{"compound": "Cs4CdPb3Br12", "space_group": "Im-3m, No. 229", "system": "+1.2% biaxial strain parallel to (001)", "method": "DFT (PBEsol)", "volume per atom [A^3/atom]": 39.3}
{"compound": "AlI3", "system": "sheet", "method": "DFT (PBE)", "average nearest-neighbour interatomic distance [Å]": 2.782, "vertical distance between the top and bottom atoms [Å]": 3.206, "cell length a [Å]": 7.072, "average of the 6 shortest interatomic distances from the Al site [Å]": 2.782}
{"compound": "Cd7HgS8", "space_group": "Cm", "system": "+2% biaxial strain in the (010) plane, other dimensions held", "method": "DFT (PBEsol)", "remark": "doubtful", "E(ε) − E(0) [meV per atom]": 7.233}
{"compound": "BaCaMn2O6", "space_group": "P4/mmm, No. 123", "method": "SCAN", "remark": "not the ground state; doubtful: it includes the strain energy of another functional's geometry", "formation energy [eV/atom]": -2.57}
{"compound": "AlBNP", "space_group": "P3m1, No. 156", "method": "PET-OMat-S (machine-learned potential)", "remark": "without LO-TO splitting", "highest-frequency Γ mode without LO–TO splitting [cm⁻¹]": 841}
{"compound": "B2PN", "system": "2D sheet", "method": "r2SCAN meta-GGA", "remark": "without LO-TO splitting", "highest-frequency Γ mode without LO–TO splitting [cm⁻¹]": 1254}
{"compound": "NbPO5", "space_group": "P4/nmm", "system": "-3% biaxial strain in the (001) plane", "method": "DFT (PBE)", "remark": "without LO-TO splitting", "highest-frequency Γ mode without LO–TO splitting [cm⁻¹]": 1193}
{"compound": "rock-salt SnSb", "space_group": "Fm-3m, No. 225", "method": "PET-OMat-S (machine-learned potential)", "Voigt–Reuss–Hill shear modulus [GPa]": 25.27, "E_VRH [GPa]": 64.57, "elastic modulus C11 [GPa]": 124.5, "elastic modulus C12 [GPa]": 10.39, "elastic modulus C44 [GPa]": 13.60, "VRH Poisson's ratio": 0.278}
{"compound": "Cu2InAlO4", "space_group": "P-3m1, No. 164", "system": "uniaxial strain ε = +1.2% along [1-100]", "method": "DFT (PBE)", "volume per atom [A^3/atom]": 12.3}
{"compound": "MnFeAlSb", "space_group": "P21, No. 4", "system": "uniaxial strain ε = -3% along [001]", "method": "SevenNet-0 (machine-learned potential)", "volume per atom [A^3/atom]": 14.5}
{"compound": "Ta2Zr3Al", "space_group": "R32, No. 155", "method": "LAK", "N(E) within ~0.2 eV of EF [states/eV per atom]": 0.952}
{"compound": "Cu2ZnSiO4", "space_group": "P-3m1, No. 164", "method": "SevenNet-0 (machine-learned potential)", "formation energy [eV/atom]": -1.06}
{"compound": "Pb6SSe2Te3", "space_group": "C2/m, No. 12", "method": "DFT (PBEsol)", "volume per atom [A^3/atom]": 30.3}
{"compound": "WMoSe4", "system": "sheet, +3.6% uniaxial strain in its plane, at right angles to a shortest lattice vector, other dimensions held", "method": "HSE06 hybrid DFT", "calculated min. direct gap [eV]": 1.878}
{"compound": "Sn2Pb3Si3", "space_group": "R3m, No. 160", "system": "+2% biaxial strain parallel to (0001)", "method": "DFT (PBE)", "N(E) within ~0.2 eV of EF [states/eV per atom]": 0.152, "E(ε) − E(0) [meV per atom]": 6.774, "average in-plane normal stress (+ tensile, − compressive) [GPa]": 1.587}
{"compound": "HfZr2TiO8", "space_group": "P-42m, No. 111", "system": "+1.5% biaxial strain parallel to (001)", "method": "DFT (PBE)", "E(ε) − E(0) [meV per atom]": 5.395, "average in-plane normal stress (+ tensile, − compressive) [GPa]": 5.380}
{"compound": "SiO2", "space_group": "P6422, No. 181", "system": "(0001) biaxial strain, ε∥ = +1.6%, ε⊥ = 0", "method": "Vashishta (force field)", "E(ε) − E(0) [meV per atom]": 2.301, "average in-plane normal stress (+ tensile, − compressive) [GPa]": 1.671}
{"compound": "In2GaBAs4", "space_group": "I-4", "system": "+1% biaxial strain in the (100) plane", "method": "PET-OMat-S (machine-learned potential)", "E(ε) − E(0) [meV per atom]": 1.440, "average in-plane normal stress (+ tensile, − compressive) [GPa]": 0.993}
{"compound": "Ba2SrTi3O9", "space_group": "Pm", "system": "-1.2% biaxial strain in the (001) plane", "method": "WC", "reciprocal of the direction-averaged inverse hole effective mass [mₑ]": 1.176}
{"compound": "kyanite (Al2SiO5)", "space_group": "P-1, No. 2", "system": "pressure: 4.5 GPa", "method": "mBJ", "reciprocal of the direction-averaged inverse hole effective mass [mₑ]": 2.646}
{"compound": "SnS2", "system": "2D sheet, ε = +4% along the shortest lattice translation, zero transverse strain", "method": "DFT (PBEsol)", "E(ε) − E(0) [meV per atom]": 12.25, "σ2D (uniaxial, tensile positive) [N/m]": 2.567}
{"compound": "NaScHf2O6", "space_group": "Pmm2, No. 25", "method": "DFT (PBE)", "remark": "doubtful: it includes the strain energy of another functional's geometry", "formation energy [eV/atom]": -3.14}
{"compound": "SiC", "space_group": "P63/mmc, No. 194", "method": "DFT (PBE)", "N(E) within ~0.2 eV of EF [states/eV per atom]": 0.123, "total-energy difference E − E_P63mc [meV per atom]": 785.2}
{"compound": "Na3PS2Se2", "space_group": "Fmm2", "method": "r2SCAN meta-GGA", "remark": "without LO-TO splitting", "highest-frequency Γ mode without LO–TO splitting [cm⁻¹]": 545}